Calculated properties

Task: estimate the LAK + Boltzmann transport result for L12 Al3Zr(111) with one adsorbed Cl atom per cell (116 Å² surface cell) (remark: the same calculation in r2SCAN missed its lab check on pure metals; a wider cell would probably scatter more).
Answer: non-specularity 1 − p of electron scattering (0 if specular) 0.574, surface-scattering contribution to the resistivity–thickness product per surface, thick-film limit 10.10 μΩ cm nm, effective diffuse-scattering area per defect 9.9 Å² and defect-induced increase in the resistivity-thickness product, scaled to a defect density of 1 nm⁻² 1.74 μΩ cm nm

Q: What does r2SCAN + Boltzmann transport give for D513 Ni2Al3(11-20) with one adsorbed F atom per cell (135 Å² surface cell) (remark: this method missed its lab check on pure metals)?
A: The non-specularity 1 − p of electron scattering (0 if specular) is 0.253, the surface-scattering contribution to the resistivity–thickness product per surface, thick-film limit, averaged over current directions is 7.70 μΩ cm nm, the resistivity increase due to surface scattering times film thickness, per surface, for thick films carrying current along [0001] is 8.45 μΩ cm nm, the resistivity increase due to surface scattering times film thickness, per surface, for thick films carrying current along [1-100] is 6.93 μΩ cm nm, the effective diffuse-scattering area per defect is 22.8 Å² and the defect-induced increase in the resistivity-thickness product, scaled to a defect density of 1 nm⁻² is 6.94 μΩ cm nm.